Simulation summary

compound & symmetry & case & method & result \\
\hline
AgSbO3 & Pnn2 & - & r2SCAN & density 6.74 g/cm³; energy above competing phases 49 meV/atom \\
orthorhombic Ti$_2$AlSi$_3$ & Amm2 & - & r2SCAN & density 3.94 g/cm³; energy above competing phases 7 meV/atom; cohesive energy 5.05 eV/atom; states at Fermi level 0.33 per eV per atom \\
orthorhombic ZrGeSi & Cmcm & - & PBEsol & density 6.23 g/cm³; energy above competing phases -2 meV/atom; states at Fermi level 0.22 per eV per atom \\
Ti27CuC26 & Fm-3m & no spin & r2SCAN & density 4.97 g/cm³; cohesive energy 6.99 eV/atom; states at Fermi level 0.191 per eV per atom \\
monoclinic YB$_3$O$_6$ & P2$_1$/c & - & r2SCAN & density 3.76 g/cm³; energy above competing phases 2 meV/atom; cohesive energy 6.94 eV/atom \\
triclinic Ga$_{13}$As$_5$O$_{32}$ & P$\bar{1}$ & - & r2SCAN+rVV10 & density 5.94 g/cm³; energy above competing phases 16 meV/atom; cohesive energy 4.78 eV/atom \\
tetragonal Ca$_4$ThB$_{10}$C$_{10}$ & P4/m & - & r2SCAN & density 3.84 g/cm³; energy above competing phases 0 meV/atom; cohesive energy 6.53 eV/atom; states at Fermi level 0.12 per eV per atom \\
monoclinic Tl$_2$HgCdInTa$_3$O$_{14}$ & C2/c & - & PBEsol & density 9.33 g/cm³; energy above competing phases 20 meV/atom \\
orthorhombic Mn$_5$Co$_2$N & Cmmm & - & r2SCAN & density 7.09 g/cm³; energy above competing phases 49 meV/atom; cohesive energy 4.08 eV/atom; states at Fermi level 0.39 per eV per atom \\
hexagonal Ti$_3$W$_2$Si$_3$ & P6$_3$/mcm & - & r2SCAN & density 8.19 g/cm³; energy above competing phases 63 meV/atom; cohesive energy 6.09 eV/atom; states at Fermi level 0.46 per eV per atom \\
triclinic KTl$_3$Zn$_2$B$_4$O$_{10}$ & P$\bar{1}$ & - & r2SCAN & density 5.36 g/cm³; energy above competing phases 37 meV/atom; cohesive energy 5.13 eV/atom \\
monoclinic SrIrO$_4$ & P2$_1$/c & - & r2SCAN & density 6.48 g/cm³; cohesive energy 5.03 eV/atom \\
Mn3GaGe4 & P-4n2 & - & r2SCAN & density 7.10 g/cm³; energy above competing phases 153 meV/atom; cohesive energy 3.49 eV/atom; states at Fermi level 0.43 per eV per atom \\
monoclinic (NH$_4$)$_2$Mo$_7$S$_{14}$·2NH$_3$ & Pm & - & r2SCAN+rVV10 & density 3.57 g/cm³; energy above competing phases 24 meV/atom; cohesive energy 4.17 eV/atom \\
rhombohedral V$_2$W$_2$O$_{11}$ & R$\bar{3}$m & - & r2SCAN+D4 & density 5.13 g/cm³; energy above competing phases 50 meV/atom \\
LaYSe3 & Pnma & no spin & r2SCAN+rVV10 & density 5.92 g/cm³; cohesive energy 5.62 eV/atom \\
orthorhombic LiGaAlSbO$_6$ & Pna2$_1$ & - & r2SCAN & density 5.21 g/cm³; energy above competing phases 53 meV/atom; cohesive energy 4.99 eV/atom \\
monoclinic LiGeTaO$_5$ & P2$_1$/c & - & r2SCAN & density 5.63 g/cm³; energy above competing phases 5 meV/atom; cohesive energy 5.97 eV/atom \\
tetragonal LiBeSb & P4/nmm & - & r2SCAN & density 4.21 g/cm³; energy above competing phases 58 meV/atom; cohesive energy 2.93 eV/atom \\
KNaPd2P4 & P-1 & - & r2SCAN & density 4.49 g/cm³; cohesive energy 3.43 eV/atom \\
tetragonal Ti$_2$IrAu$_2$ & I4/mmm & - & r2SCAN & density 13.97 g/cm³; cohesive energy 5.27 eV/atom; states at Fermi level 0.673 per eV per atom \\
tetragonal CoPt$_2$Zn & P4/mmm & - & r2SCAN & density 15.37 g/cm³; energy above competing phases 37 meV/atom; cohesive energy 4.74 eV/atom; states at Fermi level 0.38 per eV per atom \\
monoclinic Mn$_3$Rh$_4$Pd$_2$Ga$_2$Ge & P2$_1$/m & - & r2SCAN & density 9.88 g/cm³; energy above competing phases 31 meV/atom; cohesive energy 4.71 eV/atom; states at Fermi level 0.28 per eV per atom \\
hexagonal KNb$_6$Ga$_2$Sn$_2$Sb$_4$ & P6/mmm & - & r2SCAN+rVV10 & density 6.31 g/cm³; energy above competing phases 224 meV/atom; cohesive energy 4.55 eV/atom; states at Fermi level 0.77 per eV per atom \\